Simulation summary

reaction BH3* + F* → BH2* + HF* on Mo(110) precovered with 10.7 F per nm², slab cell with a surface area of 1.12 nm² by harmonic transition-state theory on rev-vdW-DF2 (remark: this method missed its lab check on clean surfaces' barriers; the layer rearranges into a higher form than its reference, and a lower one may exist; an adsorbed state may be short-lived; the layer has a lower arrangement that the search missed) => log10 of the backward rate constant in s⁻¹ (300 °C, per site at unit coverages) 6.4